Calculated properties

compound & symmetry & theory & cell volume per atom [Å³/atom] \\
\hline
NiPt3Si8 & Pm-3m, No. 221 & DFT-PBEsol & 15.2 \\